Computed values

With HSE06, we obtain for an O vacancy with 2 La occupying the place of 2 neighboring Hf in the interfacial region of amorphous HfO$_2$ on amorphous In$_3$GaZn$_2$O$_8$ (a-HfO$_2$ side of interface 1, d = 0.1 Å) (remark: one site in one model; a lower structure may be missing; a hybrid's energy for a metal is a doubtful reference; not checked against measurements) a passivation reaction energy (negative if exothermic) exchanging atoms with double hcp La and hcp Hf (Fermi level at mid-gap of amorphous In3GaZn2O8) of 5.55 eV.
With PBE0-D3(BJ)/SMD//B3LYP-D4, we obtain for the aqueous cleavage of the Ge-Ge bond of GeH2(OH)-GeH3 (a cluster model of germanium) by F⁻ (3 further explicit waters, etchant at 1 mol/L, associative path) (remark: this method missed its lab check) a product-complex free energy at 25 °C, referenced to the free reactants of 53.7 kJ mol⁻¹.
With HSE06, we obtain for a $\mathrm{Fe_{Hf}}$ center in monoclinic hafnia (P2$_1$/c) (charge 0, spin 2, about C1 symmetry, nucleus: O with 1 Fe at 1.82 Å and 2 Hf at 2.13 to 2.17 Å, 1.82 Å from the atom with the most spin) (remark: the ground state is unsure) a ¹⁷O principal hyperfine coupling constant (smallest in magnitude) of 2.05 MHz, a ¹⁷O HFC principal value A$_{ii}$ (second largest in magnitude) of -8.59 MHz, a principal component of A(¹⁷O) with the largest absolute value of -13.2 MHz and a core correction A$_{1c}$ to the ¹⁷O Fermi-contact hyperfine coupling of 1.58 MHz.
Calculations on the gas-phase dissociative ionization e⁻ + ZrCpMe2 → ZrMe2 + Cp⁺ + 2 e⁻ with r2SCAN-D4//ωB97X-D3(BJ) (remark: not checked against measurements; a ground state's spin is unsure) yield a thermochemical threshold at 0 K of 12.49 eV.
Calculations on the SiHF$_3$* → SiF$_3$* + H* step on the Si-terminated IrSi(011) slab (axes b < a < c) with harmonic transition-state theory on rev-vdW-DF2 (remark: this method missed its lab check on barriers) yield a decadic logarithm of the forward rate coefficient in s⁻¹ at 200 °C of 10.9, a decadic logarithm of the forward rate coefficient in s⁻¹ at 300 °C of 11.0, a decadic logarithm of the forward rate coefficient in s⁻¹ at 400 °C of 11.1, a lg(k$_{rev}$/s⁻¹) at 300 °C, site-normalised, unit coverages of 0.7 and a log10 of the reactive uptake coefficient per gas-surface collision at T = 300 °C of -2.2.
With r2SCAN, we obtain for the I$_1$ stacking fault on (0001) in hexagonal BeO (beryllia) (P6$_3$mc) (biaxially compressed by 2% in the plane) (remark: not checked against measurements) a fault energy per unit area of 26.2 mJ/m².
With rev-vdW-DF2//r2SCAN+rVV10, we obtain for the reaction Sc* + 3 F* + 3 SiCl4(g) → Sc vacancy + ScCl3(g) + 3 SiFCl3(g) at a top Sc atom (originally bonded to 6 F) on ScF$_3$(100) (6-fold coordinated site) (surface area of 1.62 nm² per cell) (remark: r2SCAN+rVV10 missed its lab check on which materials etch; includes a rearrangement of the surface; the vacancy's form may be peculiar to r2SCAN+rVV10) an energy change of the overall reaction per etched atom of 3.43 eV.
With r2SCAN+rVV10, we obtain for the band of the antisymmetric Hf-Cl stretch of Cl bonded to Hf (one mode per cell) at the reacting site before the step O-H* + O-HfCl3* → (O)2HfCl2* + HCl (earlier: HfCl4 binds at O-H and loses Cl as HCl) on hydroxylated α-Al$_2$O$_3$(0001) (15.3 bridging OH/nm²) (in-plane cell area of 1.4 nm²) (remark: such values missed their lab check in r2SCAN+rVV10; less sure, as it couples to atoms that were held) a harmonic frequency of 306 cm⁻¹ and a harmonic wavenumber after deuteration (H → D) of 308 cm⁻¹.